* freestanding ZrO2 membrane with (111) faces and 5 cation layers, derived from the monoclinic P21/c polymorph, with 1 × (O replaced by 2 F) on each face per 49 Å² cell: r²SCAN+rVV10 (remark: not checked against measurements) change from the bulk in the spacing between cation layers 1 and 2 (counted from the surface, mean of both faces) 0.1 %, change from the bulk in the spacing between cation layers 2 and 3 (counted from the surface, mean of both faces) 0.0 %